Calculated properties

Sm2FeIr3(01-12) (space group R-3m, rhombohedral); DFT (r2SCAN); surface energy σ: 1.8 J/m²